ScSbSeTe2, 2D sheet | MACE-MPA-0 (machine-learned potential) | lowest optical phonon at the zone centre (negative if imaginary): 37.04 cm⁻¹